Computed values

Q: What does r2SCAN (VASP) give for Sc on Ga's site at the coherent twin boundary on (111) in GaAs (F-43m) (a rotation twin, charge 0) (remark: not checked against measurements)?
A: The E_seg at the site nearest the fault plane, negative for binding is -0.059 eV, the E_seg at the most stable site near the fault, negative for binding is -0.064 eV and the change in the fault energy per 1% of sites (of the Ga sites, estimated for a dilute random solution) is -1.2 mJ/m².

Q: What does ωB97M-V//ωB97X-D3(BJ) give for the gas-phase ion-pair formation e⁻ + MoO2Cl2(OH2) → MoOCl2(OH2)⁺ + O⁻ + e⁻ (remark: not checked against measurements)?
A: The reaction threshold energy from thermochemistry at 0 K is 11.93 eV.